Computed values

PET-OMAD-S (machine-learned potential) gives a neutral missing Pd atom in WPtPd [Imm2] (-1.2% biaxial strain in the (001) plane of the ordered structure, 27-atom supercell, referenced to the pure elements) a formation energy of 2.30 eV. LDA predicts that a Sr2HfTiO6(100) slab [I4/m] (8.3 Å thick film) has an ionization energy of 6.46 eV.